* CoPd5 (space group R32), at 12 GPa: LDA average volume per atom 13.1 Å³/atom
* CuIn4 (space group Im-3m): LDA heat of formation 0.06 eV/atom